First-principles data

GGA-PBEsol run on Ir, (111)-cut slab, ~11 Å thick finished: density of states within about 0.2 eV of the Fermi level = 1.137 states/eV per atom
GGA-PBEsol run on (112̄0)-oriented AlCu surface in P6̄m2, hexagonal, 9.8 Å thick finished: density of states within about 0.2 eV of the Fermi level = 0.297 states/eV per atom
GGA-PBE run on (101̄0)-oriented HfTa₂C₃ surface in P3̄m1, trigonal, 8.3 Å thick finished: density of states within about 0.2 eV of the Fermi level = 0.346 states/eV per atom
GGA-PBEsol run on (001)-oriented SnGe surface in Pmma, orthorhombic, slab thickness 18.5 Å, H-passivated (remark: doubtful) finished: density of states within about 0.2 eV of the Fermi level = 0.053 states/eV per atom
GGA-PBE run on (010)-oriented TiTaGe₂ surface in Amm2, orthorhombic, 4.5 Å thick finished: density of states within about 0.2 eV of the Fermi level = 1.054 states/eV per atom
GGA-PBE run on CoPtSi2 in P21 finished: density of states within about 0.2 eV of the Fermi level = 0.394 states/eV per atom
DFT-LDA run on (001)-oriented NiAl₂ surface in Immm, orthorhombic, 8.0 Å thick finished: density of states within about 0.2 eV of the Fermi level = 0.569 states/eV per atom
DFT-LDA run on MgIr₂Si in Fm3̄m, cubic finished: density of states within about 0.2 eV of the Fermi level = 0.420 states/eV per atom, mean Fermi velocity = 3.156 10⁵ m/s
DFT-LDA run on (110)-oriented Li₂AuGa surface in F4̄3m, cubic, 4.4 Å thick finished: density of states within about 0.2 eV of the Fermi level = 0.261 states/eV per atom
r2SCAN+SOC run on MoAg in P2₁/m, monoclinic finished: density of states within about 0.2 eV of the Fermi level = 0.488 states/eV per atom
GGA-PBEsol run on CoTi, (110) film, about 12 Å thick finished: density of states within about 0.2 eV of the Fermi level = 0.984 states/eV per atom
RPBE run on Heusler FeCo2In in Fm-3m, (110) surface, 8.3 Å film finished: density of states within about 0.2 eV of the Fermi level = 0.850 states/eV per atom, spin polarisation near the Fermi level = -41.28 %, largest spin moment on one atom = 2.810 μB
PW91 run on (110)-oriented B2 NiAl surface, 14.2 Å thick finished: density of states within about 0.2 eV of the Fermi level = 0.482 states/eV per atom
GGA-PBE run on C40 TaSi2 in P6222 finished: density of states within about 0.2 eV of the Fermi level = 0.357 states/eV per atom
DFT-LDA run on MoP, (101̄0)-cut slab, thickness of about 8 Å, with substitution of the outermost P by As finished: density of states within about 0.2 eV of the Fermi level = 0.606 states/eV per atom
GGA-PBE run on (100)-oriented LiNiP surface in P4/nmm, tetragonal, 9.3 Å thick finished: density of states within about 0.2 eV of the Fermi level = 0.637 states/eV per atom